First-principles data

[mTASK] Sr2Al4Te5Se3 (space group P1): mean electron effective mass = 0.39 electron masses
[LAK] YSbO₃ (space group R3m): mean electron effective mass = 0.65 electron masses
[HSE06] CaPdO₃ (calcium palladium oxide) (space group P6₃22) (remark: doubtful): mean electron effective mass = 2.00 electron masses
[r2SCAN+D3(BJ)-ATM] Ra₂ZnF₆ (radium zinc fluoride) (space group P-3m1): mean electron effective mass = 0.40 electron masses
[r2SCAN+rVV10] MgZnGe₂As₄ (space group Pc): mean electron effective mass = 0.08 electron masses
[r2SCAN] InAl₂NP₂ (space group I-4m2): mean electron effective mass = 0.13 electron masses
[r2SCAN] CuAl2AsS2 (space group I-4m2): mean electron effective mass = 0.33 electron masses
[r2SCAN] CsRbNa₂Se₂ (cesium rubidium sodium selenide) (space group P4mm): mean electron effective mass = 0.27 electron masses
[LAK] Ra₂TlTaO₆ (radium thallium tantalum oxide) (space group Fm-3m): mean electron effective mass = 0.33 electron masses
[r2SCAN] YScGeO₅ (space group C2/c): mean electron effective mass = 0.47 electron masses
[AM05] Zn₂GaPN₄ (space group I-4): mean electron effective mass = 0.29 electron masses
[PBEsol+U] Ba2HfOS3 (space group Immm): mean electron effective mass = 0.56 electron masses
[PBEsol] MgZr₂O₅ (magnesium zirconium oxide) (space group Cmcm): mean electron effective mass = 1.48 electron masses
[PBEsol] Cd₃SnTe₄ (cadmium tin telluride) (space group I-42m): mean electron effective mass = 0.24 electron masses
[HSE06] Nb-Fe-Sn compound Nb₂Fe₃Sn₂ (space group R3m): mean electron effective mass = 0.33 electron masses
[PBEsol] half-Heusler HfPtGe: mean electron effective mass = 1.01 electron masses
[HSE06] LaAlSe₂ (lanthanum aluminum selenide) (space group Pmn2₁): mean electron effective mass = 0.61 electron masses
[r2SCAN] BaSrAg2As2 (space group P-3m1) (remark: doubtful: the gap is so narrow that the bands may be inverted): mean electron effective mass = 0.03 electron masses
[HSEsol] Sr₂CuPdCl₈ (strontium copper palladium chloride) (space group Fmmm) (remark: not the ground state): mean electron effective mass = 0.95 electron masses
[WC] TiPb₂O₆ (titanium lead oxide) (space group P-31m): mean electron effective mass = 0.17 electron masses
[r2SCAN] Zn₂SnTeSe₃ (space group Cm) (remark: doubtful): mean electron effective mass = 0.13 electron masses
[TASK] Ta₂NbSe₆H₃ (space group Cm) (remark: doubtful): mean electron effective mass = 1.00 electron masses
[r2SCAN] magnesium indium telluride (MgIn₂Te₄) (space group P-42m): mean electron effective mass = 0.15 electron masses
[LDA] NaCu₃Se₂ (sodium copper selenide) (space group P-3m1) (remark: doubtful: it relaxed to a cell whose proportions differ from the given one's by over 8%): mean electron effective mass = 0.33 electron masses
[HSE06] CoGa₂Se₄ (cobalt gallium selenide) (space group I-42m) (remark: doubtful): mean electron effective mass = 0.27 electron masses
[PBEsol+D3(BJ)] KInCl₂ (potassium indium chloride) (space group R-3m) (remark: doubtful: it relaxed to a cell whose proportions differ from the given one's by over 8%): mean electron effective mass = 0.46 electron masses
[LDA (VWN)] LaH₂Br (space group R-3m): mean electron effective mass = 2.71 electron masses
[optB88-vdW] CsCaSb (cesium calcium antimonide) (space group P4/nmm): mean electron effective mass = 0.21 electron masses
[r2SCAN+D3(BJ)] ScZnGaO₄ (scandium zinc gallium oxide) (space group Imma): mean electron effective mass = 0.31 electron masses
[r2SCAN] HgSc₂Se₄ (mercury scandium selenide) (space group P-42m): mean electron effective mass = 0.23 electron masses
[PBEsol] HfTa₂WO₁₀ (hafnium tantalum tungsten oxide) (space group P4mm): mean electron effective mass = 0.95 electron masses
[TM] Na₂HgGeSSe₃ (space group Cm): mean electron effective mass = 0.16 electron masses